DFT results

We ran LDA on In substituting for Sb in famatinite Cu3SbS4 (I-42m) (1 in 4) (remark: doubtful: it includes the strain energy of another functional's geometry) and found that its substitution energy is -1.3 eV.
When BaSr4Au2O8 (I4/mmm, tetragonal) is calculated with LDA (remark: doubtful: it includes the strain energy of another functional's geometry), the energy relative to the composition-weighted average of Ba5Au2O8 and Sr5Au2O8 in their I4/mmm forms is -8.989 meV per atom.
We ran HISS on Ni8InSn2 (Immm, orthorhombic) and found that its computed band gap E_g is 0.0 eV.
When a slab model of the (101) surface of Th2Ge (thickness ≈ 12 Å) is calculated with HSE06, the vacuum work function is 2.9 eV.
When a B substitutional on Si in Cu2MnSiSe4 (I-42m, tetragonal) (substitution level 1/4) is calculated with r2SCANh, the computed HOMO-LUMO gap is 0.000 eV, the net spin magnetisation per cell is 19 μB and the maximum local spin moment is 4.434 μB.
We ran optB88-vdW on a slab model of the (10-10) surface of Mg5Cu (t_film ≈ 9 Å, surface ∥ parent {11-20}_hex, In replacing the outermost Mg) and found that its vacuum work function is 4.0 eV.
When a (100) film of Ba2Cu2O3 (about 13 Å thick (on the ordered crystal's own axes), with Sr for the outermost Ba) is calculated with PBEsol, the electron affinity (EA) is 2.3 eV.
When InGaSeTe (P3m1) is calculated with HSE06+D3, the lattice constant a is 4.049 Å, the c is 8.593 Å, the mass density is 5.324 g cm⁻³, the average nearest-neighbor distance ⟨d_NN⟩ is 2.626 Å and the average interlayer distance d is 8.592 Å.